| Compound | Functional | Remark | Result |
|---|---|---|---|
| amorphous As20Ge7Se58.4S14.6 | a learned potential | - | mass density ρm 3.851 g cm⁻³; number density n 32.73 atoms/nm³; mean coordination number ⟨r⟩ 2.341 |
| a-Ge0.18As0.27Sb0.1Se0.086S0.365 | a learned potential | - | mass density ρm 3.834 g cm⁻³; number density n 36.12 atoms/nm³; mean coordination number ⟨r⟩ 2.75 |
| a-InSnOx (In:Sn = 87:13) | r2SCAN+rVV10 | a learned potential made the glass | material density 6.825 g cm⁻³; tensile modulus 111 GPa; avg. CN of cations 5.71; bond length (mean) 2.155 Å; formation energy per atom -1.78 eV atom⁻¹ |
| amorphous Ge38In19Se43 | r2SCAN+rVV10 | a learned potential made the glass | material density 5.282 g cm⁻³; tensile modulus 40.6 GPa; mean coordination 3.37; bond length (mean) 2.590 Å; formation energy per atom -0.230 eV atom⁻¹ |
| a-Zn0.4Al0.31Ga0.29O1.3 | r2SCAN+rVV10 | a learned potential made the glass | material density 4.546 g cm⁻³; tensile modulus 108 GPa; avg. CN of cations 4.27; bond length (mean) 1.886 Å; formation energy per atom -2.25 eV atom⁻¹ |
| a-Si0.52B0.37Sr0.11O1.71 | r2SCAN+rVV10 | a learned potential made the glass | material density 2.424 g cm⁻³; tensile modulus 44.7 GPa; avg. CN of cations 3.96; bond length (mean) 1.741 Å; formation energy per atom -2.86 eV atom⁻¹ |
| a-Ti0.56Ta0.34Te0.1O2.17 | r2SCAN+rVV10 | a learned potential made the glass | material density 5.501 g cm⁻³; tensile modulus 95.6 GPa; avg. CN of cations 5.46; bond length (mean) 1.940 Å; formation energy per atom -2.97 eV atom⁻¹ |
| amorphous Zn63Sn26In11 oxide | r2SCAN+rVV10 | a learned potential made the glass | material density 6.099 g cm⁻³; tensile modulus 105 GPa; avg. CN of cations 4.84; bond length (mean) 2.038 Å; formation energy per atom -1.65 eV atom⁻¹ |
| a-In0.67Zn0.15Sn0.09W0.09O1.61 | r2SCAN+rVV10 | a learned potential made the glass | material density 6.748 g cm⁻³; tensile modulus 102 GPa; avg. CN of cations 5.46; bond length (mean) 2.106 Å; formation energy per atom -1.81 eV atom⁻¹ |
| a-Si0.27Te0.73O2 | r2SCAN+rVV10 | a learned potential made the glass | material density 4.779 g cm⁻³; tensile modulus 44.6 GPa; avg. CN of cations 4.02; bond length (mean) 1.873 Å; formation energy per atom -1.57 eV atom⁻¹ |
| amorphous Co0.69B0.26C0.05 alloy | r2SCAN | a learned potential made the glass | material density 8.044 g cm⁻³; mean coordination 11.7; bond length (mean) 2.339 Å; formation energy per atom 0.0536 eV atom⁻¹ |
| a-Sb0.36Se0.64 | r2SCAN+rVV10 | a learned potential made the glass | material density 5.144 g cm⁻³; tensile modulus 18.5 GPa; bond length (mean) 2.628 Å; formation energy per atom -0.155 eV atom⁻¹ |
| a-Sb0.17Te0.2Se0.63 | r2SCAN+rVV10 | a learned potential made the glass | material density 5.102 g cm⁻³; tensile modulus 17.6 GPa; bond length (mean) 2.594 Å; formation energy per atom -0.0133 eV atom⁻¹ |
| amorphous Sn39Ga32Zn29 oxide | r2SCAN+rVV10 | a learned potential made the glass | material density 6.037 g cm⁻³; tensile modulus 110 GPa; avg. CN of cations 5.08; bond length (mean) 1.996 Å; formation energy per atom -1.79 eV atom⁻¹ |
| amorphous Ge30Sb22Te48 | a learned potential | - | mass density ρm 5.718 g cm⁻³; number density n 31.35 atoms/nm³; mean coordination number ⟨r⟩ 3.162 |
| a-Ti0.41Al0.3Ta0.29O2 | r2SCAN+rVV10 | a learned potential made the glass | material density 5.236 g cm⁻³; tensile modulus 121 GPa; avg. CN of cations 5.35; bond length (mean) 1.917 Å; formation energy per atom -3.18 eV atom⁻¹ |
| a-In0.44Zn0.34Sn0.22Ox | r2SCAN+rVV10 | a learned potential made the glass | material density 6.514 g cm⁻³; tensile modulus 105 GPa; avg. CN of cations 5.24; bond length (mean) 2.091 Å; formation energy per atom -1.72 eV atom⁻¹ |
| a-Al0.63Zr0.3Mg0.07O1.62 | r2SCAN+rVV10 | a learned potential made the glass | material density 4.004 g cm⁻³; tensile modulus 147 GPa; avg. CN of cations 5.14; bond length (mean) 1.941 Å; formation energy per atom -3.35 eV atom⁻¹ |
| amorphous Hf73Ta27 oxide | r2SCAN+rVV10 | a learned potential made the glass | material density 9.164 g cm⁻³; tensile modulus 141 GPa; avg. CN of cations 6.39; bond length (mean) 2.079 Å; formation energy per atom -3.52 eV atom⁻¹ |
| amorphous Co84Y16 | r2SCAN | a learned potential made the glass | material density 7.658 g cm⁻³; bond length (mean) 2.677 Å; formation energy per atom 0.0305 eV atom⁻¹ |
| a-In0.56Al0.24Zn0.2O1.4 | r2SCAN+rVV10 | a learned potential made the glass | material density 5.914 g cm⁻³; tensile modulus 117 GPa; avg. CN of cations 5.10; bond length (mean) 2.056 Å; formation energy per atom -2.11 eV atom⁻¹ |
| a-Ge0.06Si0.06As0.31Se0.57 | r2SCAN+rVV10 | a learned potential made the glass | material density 4.199 g cm⁻³; tensile modulus 15.4 GPa; mean coordination 2.55; bond length (mean) 2.401 Å; formation energy per atom -0.128 eV atom⁻¹ |
| a-In0.48Si0.3Sn0.22O1.76 | r2SCAN+rVV10 | a learned potential made the glass | material density 5.444 g cm⁻³; tensile modulus 96.4 GPa; avg. CN of cations 5.15; bond length (mean) 2.009 Å; formation energy per atom -2.14 eV atom⁻¹ |
| amorphous Sn49Zn26In25 oxide | r2SCAN+rVV10 | a learned potential made the glass | material density 6.444 g cm⁻³; tensile modulus 115 GPa; avg. CN of cations 5.37; bond length (mean) 2.074 Å; formation energy per atom -1.73 eV atom⁻¹ |